DFT results

formula	method	remark	n-type SBH [eV]	p-type SBH [eV]
V2C on N-terminated diamond(001)	r2SCAN with HSE06 band edges	this method failed its lab check	3.41	1.88
AlP(001)/YAs interface	r2SCAN with HSE06 band edges	this method failed a lab check: a barrier's change between two contacts on one III–V crystal; this method failed a lab check: a barrier's change between two nitrides or other such compounds on Si or Ge	0.33	1.93